Simulation summary

two-atom system of uncharged He and Tc in free space, lowest state found, E(AB) − E(A) − E(B) / scalar-relativistic Hartree-Fock (remark: not checked against measurements) / interatomic potential at 1.3 Å 6.528 eV / interatomic potential at 1.4 Å 4.661 eV / interatomic potential at 1.5 Å 3.407 eV / interatomic potential at 1.6 Å 2.596 eV / interatomic potential at 1.8 Å 1.589 eV / interatomic potential at 2 Å 1.053 eV
gas-phase reaction Al(CH3)ClF → Al(CH3)F + Cl / a collision-limit estimate on r2SCAN-D4//PBE0-D3(BJ) with Lindemann falloff (remark: not checked against measurements) / lg(k<sub>upper</sub> / s⁻¹) at 300 °C, 100 Pa of N<sub>2</sub> -28.3
amorphous InGaZnO4 of low density (4.75 g/cm³), O atom (bonded to 1 In, 1 Ga and 1 Zn; 3.21 Å from the defect) at an O vacancy holding two H (charge 0; as two H on metals; the missing O was bonded to 2 In and 1 Zn; nearest metals In at 2.1 Å, In at 2.5 Å, Zn at 2.5 Å, Zn at 2.6 Å and Zn at 3.7 Å) / HSE06 on r2SCAN geometries (remark: such values missed their lab check; a learned potential made the glass) / NQCC C_Q for ¹⁷O 5.84 MHz
SiCl<sub>3</sub>⁺ + ZnCl + 2e⁻ fragmentation channel of gas-phase Zn(SiCl<sub>3</sub>)Cl under electron impact / r2SCAN-D4//ωB97X-D3(BJ) (remark: not checked against measurements) / minimum energy thermochemically required for the reaction at 0 K 10.86 eV
amorphous In-Ga-Zn oxide (In:Ga:Zn = 2:3:1), Ga atom (bonded to 4 O; 3.35 Å from the defect) at interstitial H (charge +1; as a hydroxyl; nearest metals Ga at 2.6 Å, Zn at 2.6 Å, Ga at 2.6 Å, Ga at 2.9 Å and Ga at 3.3 Å) / DFT-r2SCAN (remark: such values missed their lab check; a learned potential made the glass) / gallium-71 quadrupolar coupling C_Q -12.3 MHz / EFG asymmetry parameter η 0.36
Si2N2O, recoiling O atom, sinoite structure, axes c < b < a, bonded to 2 Si, 200-atom cell at 0 K, kicked along [0.31 -1 -0.4], 80° from pointing at a bonded neighbour, on a line that passes 0.8 Å from the N atom 4.1 Å ahead, one trajectory after a recoil of 13.1 eV / HSE06 on r2SCAN geometries (remark: not checked against measurements) / max. PE over trajectory frames (perfect lattice taken as zero) 11.66 eV
otherwise hydrogen-terminated silicon (001)-(2×1) with one antimony atom just below the adsorption site, reaction Cl* + H* → HCl(g) (recombinative desorption) at the two atoms of one dimer (Si-Cl and Si-H), 2.36 nm² surface cell / r2SCAN+rVV10 / zero-point vibrational energy correction to the barrier height -0.12 eV / ZPE correction to the reaction energy, with separated products as the final state -0.07 eV
anatase TiO<sub>2</sub>:La,Sb (1 La and 1 Sb at Ti sites, 8-formula-unit cell), lowest-energy config. found, stress = 0, SG P1, ideal anatase axes, a ≤ b, single domain, const. strain, T = 0 K / DFT (LDA) (remark: the same calculation in r2SCAN+rVV10 missed its lab check; the cell is polar, so this may be a frozen ferroelectric's response) / smallest principal value of the zero-frequency dielectric tensor 19.1 / second-largest eigenvalue of the total (electronic + ionic) dielectric tensor 30.1 / maximum static dielectric eigenvalue ε<sub>max</sub> 69.8
gaseous BMe2(NEtMe), name: (ethylmethylamino)dimethylborane / ωB97X-D3(BJ) / Hirshfeld charge of the boron atom 0.16 e / Hirshfeld charge per methyl ligand -0.09 e / sum of Hirshfeld atomic charges over the ethylmethylamido ligand 0.01 e
substitutional I at the Zr site 4.3 Å below the Si-terminated ZrSi<sub>2</sub>(021) surface, axes c < a < b, I relaxes off the site / BEEF-vdW on rescaled rev-vdW-DF2 geometries (remark: the same calculation in rev-vdW-DF2 missed its lab check on pure metals) / E<sub>sub</sub> (I from HI(g) − ½H<sub>2</sub>(g), Zr to Zr(s)) 6.58 eV
Si-N cleavage reaction in silicon nitride wet etching by aqueous HF<sub>2</sub>⁻ (model cluster Si(NH<sub>2</sub>)<sub>2</sub>F-NH<sub>2</sub>), explicit solvation by 3 further H2O, 1 mol dm⁻³ etchant, by an associative mechanism / B3LYP-D4/C-PCM (remark: this method missed its lab check; ωB97M-V's Si-N barriers are far below those from measured etch rates) / ΔG(lower → upper point) at T = 25 °C using the barrier-determining pair from ωB97M-V 40.8 kJ mol⁻¹
two-atom system of uncharged Cl and Pt in free space, lowest state found, classical two-body scattering using the repulsive portion of V(R), COM collision energy / scalar-relativistic PBE0 (remark: not checked against measurements) / σ<sub>MT</sub>(E = 100 eV) 4.05 Å² / σ<sub>MT</sub>(E = 300 eV) 2.60 Å² / σ<sub>MT</sub>(E = 1000 eV) 1.43 Å² / σ<sub>MT</sub>(E = 3000 eV) 0.736 Å²
InGaZnO4 (R3m) with S on 6.25% of the O sites (3.1×10²¹ cm⁻³), crystal with Ga and Zn in separate layers, periodic array of neutral dopants, site beside 1 Ga and 3 Zn, at the undoped r2SCAN lattice, site symmetry 3m, no spin-orbit coupling / DFT-r2SCAN (remark: the same calculation in HSE06 missed its lab check; another form is close in energy, and other methods may prefer it) / calculated dopant-induced band-gap change ΔE<sub>g</sub> between host-derived band edges -0.220 eV
two-atom system of uncharged Mn and Re in free space, lowest state found, E(AB) − E(A) − E(B) / scalar-relativistic ωB97M-V (remark: not checked against measurements; lacks spin-orbit coupling, which matters here) / interatomic potential at 1 Å 128.1 eV / interatomic potential at 1.1 Å 75.34 eV / interatomic potential at 1.2 Å 43.84 eV / interatomic potential at 1.3 Å 25.23 eV / interatomic potential at 1.4 Å 14.50 eV / interatomic potential at 1.5 Å 8.392 eV
greenockite (CdS), Al<sub>i</sub> / DFT-HSE06 (remark: a further charge may be stable; a lower state may be missing; the guest may have taken a host atom's site; this method missed its lab check) / most positive stable charge 3 e
wurtzite-type CoO(0001) surface with a bridging OH coverage of 5.7 nm⁻² (model of the native oxide of Co), reaction RuCp2 → C10H9Ru* + H* (by C-H scission, and then H2O leaves to the gas, taking the surface's OH with it; RuCp2 = bis(cyclopentadienyl)ruthenium), in-plane cell area 1.40 nm², pressure of the gas 10 Pa / transition-state theory on HSE06-D3(BJ)//r2SCAN+rVV10 (remark: not checked against measurements) / k<sub>B</sub> T² d ln k<sub>des</sub>/dT for the gaseous product at 250 °C 1.04 eV / log10 of the first-order rate constant for desorption of the gaseous product in s⁻¹ at 250 °C 6.7